* amorphous InGaZnO4 of low density (5.53 g/cm³), In atom (bonded to 5 O at 2.01 to 2.27 Å), defect-free, quenched sample 5: HSE06 on r²SCAN geometries (remark: such values missed their lab check, which had only other elements; a learned potential made the glass) ¹¹⁵In quadrupolar coupling constant C_Q -267 MHz